- Pt3Pd4Au (space group C2/m), neutral palladium vacancy (next to 3 Au, 4 Pd and 5 Pt), calculated in a cell of 32 atoms: r²SCAN DOS near EF (about ±0.4 eV) 1.396 states/eV per atom
- In2Ga2AsSb3 (space group P3m1), selenium on the arsenic site, substitution level 1/4: DFT-LDA (remark: doubtful) net spin magnetisation per cell 0.371 μB, largest atomic spin magnetic moment 0.051 μB
- MgGa2GeN4 (space group I-42m): r2SCAN+SOC theoretical Eg^dir 2.615 eV
- YWN3 (space group R3c), neutral antisite tungsten on the yttrium sublattice, supercell size: 40 atoms, reference: pure elements: r²SCAN defect formation enthalpy ΔHf 6.26 eV
- CaCu4P2(001) surface (space group P42/mnm), 7.5 Å thick layer: PET-OMAD-S (machine-learned potential) specific surface energy 1.18 J/m²
- V4Mo(0001) surface (space group R-3m), 8.7 Å thick layer: HSE (remark: doubtful: it includes the strain energy of another functional's geometry) specific surface energy 3.09 J/m²
- LuPd4 (space group I4/m): GGA-PBEsol DOS near EF (about ±0.4 eV) 0.473 states/eV per atom
- GdGa2(11-20) surface (space group P6/mmm), 8.4 Å thick layer: PBEsol+SOC net magnetization 2.41 Bohr magnetons per atom